Compound, Symmetry, Case, Theory, Remark, Result
quartz (O2Si), "P3221, #154", "N-Cu pair (N_O–Cu_i), q = +2, S = 1, approximate C1 symmetry", r²SCAN on HSE06 geometries, -, total copper spin population 0.69 electrons; total nitrogen spin population 0.91 electrons; total oxygen spin population 0.41 electrons; total silicon spin population -0.01 electrons
rutile TiO2, P42/mnm, "Cu on Ti's site, charge 0, spin 3/2, about C1 symmetry", PBEsol on HSE06 geometries, "a lower, rearranged state exists", total copper spin population 0.91 electrons; total oxygen spin population 2.10 electrons; total titanium spin population -0.01 electrons
monoclinic ZrO2, P21/c, "Cu on Zr's site, charge +2, spin 3/2, about C1 symmetry", PBEsol on HSE06 geometries, "a lower, rearranged state exists; the ground state is unsure", total copper spin population 0.06 electrons; total oxygen spin population 3.05 electrons; total zirconium spin population -0.11 electrons
monoclinic HfO2, "P21/c, #14", "Cu interstitial (Cu_i), spin-1/2 center with charge +2 and approximate inversion symmetry (Ci)", r²SCAN on HSE06 geometries, -, total copper spin population 0.57 electrons; total hafnium spin population -0.01 electrons; total oxygen spin population 0.44 electrons